Computed values

formula; space group; system; theory; remark; substitution energy [eV]
cubic diamond (carbon); -; F on a lattice site (F_C), 1 of 32 replaced; rSCAN; doubtful: it includes the strain energy of another functional's geometry; 7.13
Al3N2P; No. 156; Al-site Zn (Zn_Al) (site 3 of 6), 1 of 18 replaced; LAK; doubtful: it includes the strain energy of another functional's geometry; 1.09
HgTiN2; No. 156; N-site Si (Si_N) (4-fold site), 1 of 18 replaced; MACE-MPA-0 (machine-learned potential); -; 2.87
Mg3ZnTe4; P-43m; I substituting for Te, 1 in 16; SCAN; doubtful: it includes the strain energy of another functional's geometry; 1.15